DFT results

## amorphous-phase In₂O₃, O atom (bonded to 3 In; 3.42 Å from the defect) at interstitial H (charge +1; as a hydroxyl; nearest metals In at 2.7 Å, In at 2.8 Å, In at 3.1 Å, In at 3.2 Å and In at 3.2 Å)
LAK on r2SCAN geometries results
remark: such values missed their lab check; a learned potential made the glass; includes a lasting rearrangement of the glass
¹⁷O C_Q: 5.67 MHz

## amorphous phase of In-Ga-Zn-O with 1:1:2 cation stoichiometry, O atom (bonded to 1 Ga and 3 Zn at 1.93 to 2.04 Å), defect-free, melt-quenched sample 2
r2SCAN with semicore states results
remark: such values missed their lab check; a learned potential made the glass
¹⁷O C_Q: 2.54 MHz

## amorphous phase of In-Ga-Zn-O with 1:2:1 cation stoichiometry, O atom (bonded to 4 Ga at 1.93 to 2.33 Å), defect-free, melt-quenched sample 1
r2SCAN results
remark: such values missed their lab check; a learned potential made the glass
¹⁷O C_Q: 3.13 MHz
ηQ: 0.65

## amorphous In-Ga-Zn oxide (In:Ga:Zn = 4:1:1), O atom (bonded to 4 In at 2.17 to 2.31 Å), defect-free, quenched sample 2
r2SCAN results
remark: such values missed their lab check; a learned potential made the glass
¹⁷O C_Q: -1.97 MHz
ηQ: 0.56

## a-InZnO (In:Zn = 2:1), O atom (bonded to 2 In and 1 Zn at 1.97 to 2.21 Å), defect-free, melt-quenched sample 1
r2SCAN with semicore states results
remark: such values missed their lab check; a learned potential made the glass
¹⁷O C_Q: -1.99 MHz

## a-GaZnO (Ga:Zn = 5:1), O atom (bonded to 2 Ga and 1 Zn at 1.84 to 2.10 Å), defect-free, melt-quenched sample 2
LAK on r2SCAN geometries results
remark: such values missed their lab check; a learned potential made the glass
¹⁷O C_Q: 4.90 MHz

## amorphous phase of In-Ga-Zn-O with 2:1:3 cation stoichiometry, O atom (neighbours Ga at 1.88 Å (which has 4 O), Zn at 1.98 Å (4 O), Zn at 2.12 Å (3 O), In at 2.29 Å (6 O); 2.55 Å from the defect) at an O vacancy holding two H (charge 0; as two H on metals; the missing O was bonded to 1 In, 1 Ga and 2 Zn; nearest metals Ga at 1.9 Å, Zn at 2.1 Å, Zn at 2.1 Å, In at 2.4 Å and Zn at 3.3 Å)
HSE06 on r2SCAN geometries results
remark: such values missed their lab check; a learned potential made the glass
¹⁷O C_Q: 3.57 MHz
ηQ: 0.85

## amorphous-phase InGaZnO₄, O atom (bonded to 1 Ga and 2 Zn at 1.83 to 2.05 Å), defect-free, melt-quenched sample 6
LAK on r2SCAN geometries results
remark: such values missed their lab check; a learned potential made the glass
¹⁷O C_Q: 3.56 MHz

## a-InZnO (In:Zn = 5:1), O atom (bonded to 4 In; 3.50 Å from the defect) at interstitial H (charge -1; as H on metal; nearest metals In at 1.9 Å, In at 2.0 Å, In at 2.2 Å, In at 3.2 Å and Zn at 3.3 Å)
HSE06 on r2SCAN geometries results
remark: such values missed their lab check; a learned potential made the glass; usually not the lowest form at this charge
¹⁷O C_Q: -1.67 MHz

## amorphous phase of In-Ga-Zn-O with 2:1:1 cation stoichiometry, O atom (bonded to 2 In, 1 Ga and 1 Zn; 2.52 Å from the defect) at an O vacancy holding one H (charge -1; as H on metal; the missing O was bonded to 2 In and 2 Zn; nearest metals Zn at 1.5 Å, Zn at 2.1 Å, In at 2.5 Å, In at 2.5 Å and In at 2.9 Å)
r2SCAN results
remark: such values missed their lab check; a learned potential made the glass; it may ionize in a larger cell; metals trap two of the electrons, and in HSE06 such forms are almost never as stable as charge +1; includes a lasting rearrangement of the glass
¹⁷O C_Q: -2.91 MHz
ηQ: 0.40

## amorphous phase of In-Ga-Zn-O with 4:2:3 cation stoichiometry, O atom (bonded to 1 In, 1 Ga and 1 Zn at 1.82 to 2.15 Å), defect-free, melt-quenched sample 6
HSE06 on r2SCAN geometries results
remark: such values missed their lab check; a learned potential made the glass
¹⁷O C_Q: 5.46 MHz

## a-InZnO (In:Zn = 1:1), O atom (bonded to 1 In and 2 Zn; 3.58 Å from the defect) at an O vacancy holding one H (charge -1; as H on metal; the missing O was bonded to 1 In and 3 Zn; nearest metals Zn at 1.8 Å, Zn at 2.1 Å, In at 2.2 Å, Zn at 2.4 Å and Zn at 3.3 Å)
LAK on r2SCAN geometries results
remark: such values missed their lab check; a learned potential made the glass; it may ionize in a larger cell; metals trap two of the electrons, and in HSE06 such forms are almost never as stable as charge +1
¹⁷O C_Q: 2.57 MHz

## amorphous phase of In-Ga-Zn-O with 2:3:1 cation stoichiometry, O atom (bonded to 2 In and 1 Ga; 3.60 Å from the defect) at an O vacancy (charge 0; the missing O was bonded to 1 In and 2 Ga; nearest metals Ga at 1.5 Å, Ga at 1.5 Å, In at 2.3 Å, Ga at 2.7 Å and Ga at 3.5 Å)
LAK on r2SCAN geometries results
remark: such values missed their lab check; a learned potential made the glass
¹⁷O C_Q: 4.89 MHz

## amorphous In-Ga oxide (In:Ga = 2:1), O atom (bonded to 2 In and 1 Ga; 3.72 Å from the defect) at an O vacancy holding two H (charge +2; as one H on metal and a hydroxyl; the missing O was bonded to 3 In and 1 Ga; nearest metals In at 2.1 Å, Ga at 2.1 Å, In at 2.4 Å, In at 2.6 Å and In at 3.3 Å)
r2SCAN results
remark: such values missed their lab check; a learned potential made the glass
¹⁷O C_Q: 5.22 MHz
ηQ: 0.45

## amorphous In-Ga-Zn oxide (In:Ga:Zn = 1:1:4), O atom (bonded to 1 In and 3 Zn; 3.90 Å from the defect) at an O vacancy (charge +2; the missing O was bonded to 1 Ga and 3 Zn; nearest metals Zn at 2.2 Å, Zn at 2.4 Å, Ga at 2.4 Å, Zn at 2.6 Å and Ga at 3.1 Å)
LAK on r2SCAN geometries results
remark: such values missed their lab check; a learned potential made the glass
¹⁷O C_Q: -3.12 MHz

## a-InGaO (In:Ga = 1:1), O atom (bonded to 2 In and 1 Ga at 1.85 to 2.19 Å), defect-free, melt-quenched sample 2
r2SCAN results
remark: such values missed their lab check; a learned potential made the glass
¹⁷O C_Q: -5.22 MHz
ηQ: 0.52

## a-InGaO (In:Ga = 1:2), O atom (bonded to 3 In and 1 Ga; to 2 In and 1 Ga without the defect; 3.57 Å from the defect) at an O vacancy (charge +2; the missing O was bonded to 1 In and 2 Ga; nearest metals Ga at 1.8 Å, Ga at 2.2 Å, In at 2.7 Å, Ga at 3.5 Å and Ga at 3.5 Å)
LAK on r2SCAN geometries results
remark: such values missed their lab check; a learned potential made the glass; includes a lasting rearrangement of the glass; the sign means little, as η is near 1
¹⁷O C_Q: 2.44 MHz

## a-GaZnO (Ga:Zn = 2:1), O atom (bonded to 3 Ga at 1.84 to 1.99 Å), defect-free, melt-quenched sample 1
r2SCAN with semicore states results
remark: such values missed their lab check; a learned potential made the glass
¹⁷O C_Q: 6.74 MHz

## amorphous phase of In-Ga-Zn-O with 10:1:1 cation stoichiometry, O atom (bonded to 4 In; 3.55 Å from the defect) at an O vacancy (charge +2; the missing O was bonded to 3 In; nearest metals In at 1.7 Å, In at 2.3 Å, In at 2.4 Å, In at 3.1 Å and In at 3.3 Å)
LAK on r2SCAN geometries results
remark: such values missed their lab check; a learned potential made the glass; includes a lasting rearrangement of the glass
¹⁷O C_Q: 0.65 MHz

## amorphous In-Ga oxide (In:Ga = 3:1), O atom (bonded to 4 In; 3.09 Å from the defect) at an O vacancy holding one H (charge +1; as H on metal; the missing O was bonded to 2 In and 2 Ga; nearest metals Ga at 2.0 Å, In at 2.1 Å, Ga at 2.3 Å, In at 2.7 Å and Ga at 3.3 Å)
r2SCAN results
remark: such values missed their lab check; a learned potential made the glass; the sign means little, as η is near 1
¹⁷O C_Q: 1.42 MHz
ηQ: 0.95

## amorphous phase of In-Ga-Zn-O with 1:3:2 cation stoichiometry, O atom (bonded to 2 Ga and 2 Zn; 3.96 Å from the defect) at an O vacancy holding one H (charge -1; as H on metal; the missing O was bonded to 1 In, 1 Ga and 2 Zn; nearest metals Zn at 1.4 Å, Ga at 1.6 Å, Zn at 2.3 Å, In at 2.4 Å and Ga at 3.4 Å)
HSE06 on r2SCAN geometries results
remark: such values missed their lab check; a learned potential made the glass; it may ionize in a larger cell; metals trap two of the electrons, and in HSE06 such forms are almost never as stable as charge +1
¹⁷O C_Q: 1.28 MHz

## amorphous phase of In-Ga-Zn-O with 5:1:6 cation stoichiometry, O atom (bonded to 2 In and 2 Zn; 3.47 Å from the defect) at interstitial H (charge -1; as a hydroxyl; nearest metals Zn at 2.3 Å, In at 2.6 Å, In at 2.8 Å, Zn at 2.9 Å and In at 2.9 Å)
r2SCAN results
remark: such values missed their lab check; a learned potential made the glass; it may ionize in a larger cell; metals trap two of the electrons, and in HSE06 such forms are almost never as stable as charge +1
¹⁷O C_Q: 3.06 MHz
ηQ: 0.63

## amorphous phase of In-Ga-Zn-O with 2:1:2 cation stoichiometry, O atom (bonded to 2 In and 2 Zn; 3.20 Å from the defect) at interstitial H (charge +1; as a hydroxyl; nearest metals Zn at 2.5 Å, Zn at 2.5 Å, Zn at 2.5 Å, In at 2.6 Å and In at 2.7 Å)
r2SCAN results
remark: such values missed their lab check; a learned potential made the glass; the structure isn't a minimum in HSE06
¹⁷O C_Q: -1.48 MHz
ηQ: 0.64

## a-InGaO (In:Ga = 1:5), O atom (bonded to 3 Ga; 3.87 Å from the defect) at an O vacancy (charge +2; the missing O was bonded to 3 Ga; nearest metals Ga at 2.1 Å, Ga at 2.6 Å, Ga at 2.7 Å, Ga at 3.1 Å and Ga at 3.4 Å)
LAK on r2SCAN geometries results
remark: such values missed their lab check; a learned potential made the glass; includes a lasting rearrangement of the glass
¹⁷O C_Q: 4.49 MHz